Simulation summary

CuNb3PS4 [Pmm2]
functional: DFT (r2SCAN)
formation energy per atom: -1.1 eV atom⁻¹

AsTiZr [I4/mmm]
functional: r2SCAN+rVV10
total magnetic moment per atom: 0.0 μB/atom

(0 0 1)-oriented F4S2Sm2Sr surface [P4/nmm], different surface termination
functional: DFT (r2SCAN)
surface energy per unit area: 0.5 J/m^2

cadmium selenate [Pmn2_1]
functional: DFT (r2SCAN)
total magnetic moment per atom: 0.0 μB/atom

IrLiSe2 [P3m1]
functional: DFT (r2SCAN)
average volume per atom: 20 A^3/atom

(0 0 1)-oriented RaSSe surface [P4/mmm]
functional: r2SCAN+rVV10
surface energy per unit area: 0.2 J/m^2

Ba2Pt [R-3m]
functional: r2SCAN+rVV10
D_calc: 5.86 g/cc
cohesive energy E_c: 4.19 eV atom⁻¹
electronic DOS g(E_F): 0.437 per eV per atom

K2NaSb [P63/mmc]
functional: hybrid DFT (HSE06)
calculated energy gap: 0.9 eV